Computed values

ordered Ge0.5Si0.5O2 (space group C2221), -1% uniaxial strain parallel to [001]
functional: PET-OMAD-S (machine-learned potential)
strain-induced change in total energy: 0.187 meV atom⁻¹
stress along the uniaxial loading direction (positive for tension): -0.387 GPa

zinc-blende aluminium arsenide (space group F-43m), -0.75% uniaxial strain parallel to [111]
functional: MACE-MPA-0 (machine-learned potential)
strain-induced change in total energy: 0.505 meV atom⁻¹
stress along the uniaxial loading direction (positive for tension): -0.921 GPa

InGa2AlO6 (space group R3), -1.2% biaxial strain in the (0001) plane
functional: SevenNet-0 (machine-learned potential)
strain-induced change in total energy: 3.724 meV atom⁻¹
average in-plane normal stress (+ tensile, − compressive): -4.801 GPa

TiNb2N3 (space group C2/m), (001) in-plane biaxial strain of -2.4%
functional: PET-OMat-S (machine-learned potential)
strain-induced change in total energy: 13.46 meV atom⁻¹
average in-plane normal stress (+ tensile, − compressive): -8.495 GPa

TlSe-type In0.5Ga0.5Se, (110) in-plane biaxial strain of +0.75%
functional: LDA
strain-induced change in total energy: 0.658 meV atom⁻¹
average in-plane normal stress (+ tensile, − compressive): 0.579 GPa

In2GaN3 (space group Cm), +1.2% uniaxial strain parallel to [001]
functional: GFN1-xTB (tight binding)
strain-induced change in total energy: 0.593 meV atom⁻¹
stress along the uniaxial loading direction (positive for tension): 1.013 GPa

Zn2As2O7 (zinc pyroarsenate) (space group C2/m), under biaxial strain of +1.5% in the (100) plane, other dimensions fixed
functional: PBE
strain-induced change in total energy: 3.979 meV atom⁻¹
average in-plane normal stress (+ tensile, − compressive): 3.690 GPa

CoAl (cobalt monoaluminide) (space group Cm), (010) in-plane biaxial strain of -2%
functional: SevenNet-0 (machine-learned potential)
remark: doubtful: it relaxed to a cell whose proportions differ from the given one's by over 8%
strain-induced change in total energy: 4.098 meV atom⁻¹
average in-plane normal stress (+ tensile, − compressive): -2.525 GPa

ZnSe (zinc monoselenide) (space group R3m), under biaxial strain of +1.5% in the (0001) plane, other dimensions fixed
functional: Stillinger-Weber (force field)
strain-induced change in total energy: 4.755 meV atom⁻¹
average in-plane normal stress (+ tensile, − compressive): 2.224 GPa

TiNI, sheet, +1% uniaxial strain along a shortest lattice vector
functional: MACE-MPA-0 (machine-learned potential)
strain-induced change in total energy: 0.713 meV atom⁻¹
uniaxial stress (tension positive): 0.979 N/m

CdI2 (cadmium diiodide), freestanding sheet, biaxial strain ε_∥ = +2.25%
functional: SCAN
strain-induced change in total energy: 3.942 meV atom⁻¹
average in-plane stress σ_2D (+ tensile, − compressive): 0.651 N/m

Cd3SeTe2 (space group Cm), +1% [001] uniaxial strain, lateral dimensions fixed
functional: MACE-MPA-0 (machine-learned potential)
strain-induced change in total energy: 0.477 meV atom⁻¹
stress along the uniaxial loading direction (positive for tension): 0.442 GPa

TaNbCN (space group Pmm2), (010) in-plane biaxial strain of +1.2%
functional: PET-OMat-S (machine-learned potential)
strain-induced change in total energy: 6.741 meV atom⁻¹
average in-plane normal stress (+ tensile, − compressive): 7.809 GPa

zinc-blende InP (space group F-43m), +1.2% shear strain between [110] and [001]
functional: PET-OMAD-S (machine-learned potential)
strain-induced change in total energy: 0.525 meV atom⁻¹
tangential stress: 0.533 GPa

HfWO4 (space group P21), +1.2% uniaxial strain along [100]
functional: r2SCAN
strain-induced change in total energy: 1.183 meV atom⁻¹
stress along the uniaxial loading direction (positive for tension): 3.213 GPa

In4TeSeS2 (space group P3m1), +1.5% biaxial strain in the (0001) plane, other dimensions held
functional: PBE+D3(BJ)
strain-induced change in total energy: 3.181 meV atom⁻¹
average in-plane normal stress (+ tensile, − compressive): 1.135 GPa

MnSe2 (manganese diselenide) (space group Pa-3), (001) in-plane biaxial strain of +2%
functional: MACE-MPA-0 (machine-learned potential)
remark: not the ground state
strain-induced change in total energy: 5.699 meV atom⁻¹
average in-plane normal stress (+ tensile, − compressive): 2.268 GPa

W3Mo5N8 (space group P3m1), +3% biaxial strain in the (0001) plane
functional: PBE
strain-induced change in total energy: 29.83 meV atom⁻¹
average in-plane normal stress (+ tensile, − compressive): 15.29 GPa

CuAlCl2Br2 (space group Cm), +2% uniaxial strain parallel to [010]
functional: LDA
strain-induced change in total energy: 2.148 meV atom⁻¹
stress along the uniaxial loading direction (positive for tension): 1.552 GPa

Pb2TiVS6 (space group Pmm2), (001) in-plane biaxial strain of +0.8%
functional: PET-OMat-S (machine-learned potential)
remark: doubtful: it relaxed to a cell whose proportions differ from the given one's by over 8%
strain-induced change in total energy: 0.829 meV atom⁻¹
average in-plane normal stress (+ tensile, − compressive): 0.663 GPa

Zn2InGaO5 (space group P63/mmc), +3% biaxial strain in the (0001) plane, other dimensions held
functional: PET-OMat-S (machine-learned potential)
strain-induced change in total energy: 20.82 meV atom⁻¹
average in-plane normal stress (+ tensile, − compressive): 8.414 GPa

ordered W5Ge0.5Si2.5 (space group Fmm2), +1.2% uniaxial strain parallel to [010]
functional: PET-MAD-S 1.6 (machine-learned potential)
strain-induced change in total energy: 1.905 meV atom⁻¹
stress along the uniaxial loading direction (positive for tension): 3.598 GPa

ordered CdS0.6Se0.4 (space group R3m), (0001) in-plane biaxial strain of +1%
functional: PET-OMAD-S+D3(BJ) (machine-learned potential)
strain-induced change in total energy: 1.386 meV atom⁻¹
average in-plane normal stress (+ tensile, − compressive): 0.887 GPa

ScZnAlO4 (space group R3m), -3.6% biaxial strain in the (0001) plane
functional: PET-OMat-S (machine-learned potential)
strain-induced change in total energy: 29.07 meV atom⁻¹
average in-plane normal stress (+ tensile, − compressive): -12.38 GPa

NiFe (space group R-3m), +1% uniaxial strain along [0001], other dimensions held
functional: EAM (force field)
strain-induced change in total energy: 0.999 meV atom⁻¹
stress along the uniaxial loading direction (positive for tension): 2.799 GPa

CdSb (space group Pbca), +1.5% biaxial strain in the (001) plane
functional: LDA
strain-induced change in total energy: 3.190 meV atom⁻¹
average in-plane normal stress (+ tensile, − compressive): 1.305 GPa

ScInN2 (space group P4/mmm), -1.5% uniaxial strain along [100]
functional: PET-MAD-S 1.6 (machine-learned potential)
strain-induced change in total energy: 2.951 meV atom⁻¹
stress along the uniaxial loading direction (positive for tension): -5.315 GPa

MgZnSSe (space group P3m1), +1.6% [0001] uniaxial strain, lateral dimensions fixed
functional: vdW-DF-C09
strain-induced change in total energy: 2.047 meV atom⁻¹
stress along the uniaxial loading direction (positive for tension): 1.778 GPa

Pb4TeSe3 (space group Pm-3m), -2.4% uniaxial strain along [111]
functional: PBE
strain-induced change in total energy: 2.691 meV atom⁻¹
stress along the uniaxial loading direction (positive for tension): -1.068 GPa

B2AsSb (space group P-4m2), +2% biaxial strain in the (001) plane
functional: WC
strain-induced change in total energy: 9.269 meV atom⁻¹
average in-plane normal stress (+ tensile, − compressive): 4.446 GPa

LaScS3 (space group Pnma), -0.75% biaxial strain in the (010) plane
functional: PET-MAD-S 1.6 (machine-learned potential)
strain-induced change in total energy: 1.113 meV atom⁻¹
average in-plane normal stress (+ tensile, − compressive): -1.046 GPa

Pt4SSe4Te3 (space group Cm), +3.6% biaxial strain in the (001) plane, other dimensions held
functional: PBE+D3(BJ)
strain-induced change in total energy: 26.08 meV atom⁻¹
average in-plane normal stress (+ tensile, − compressive): 4.943 GPa